First-principles data

Cu₂SrO₃ [No. 65]; r²SCAN; electron band mass 3.10 m₀
Cs₂TeI₄Cl₂ [No. 139]; r2SCAN+rVV10; electron band mass 0.39 m₀
HgCuLi₂F₈ [No. 12]; r²SCAN; electron band mass 10.00 m₀
KAlH2 [Cmcm]; r²SCAN; electron band mass 0.30 m₀
Ca2NiCoN2 [Pmmm]; r²SCAN; electron band mass 0.32 m₀
SbI₃Cl₈ [No. 2]; r2SCAN+rVV10; electron band mass 2.90 m₀
OsOBrCl [No. 44]; r2SCAN+rVV10; electron band mass 0.33 m₀
Ag₂EuTe₂ [No. 164]; r2SCAN+rVV10; electron band mass 0.11 m₀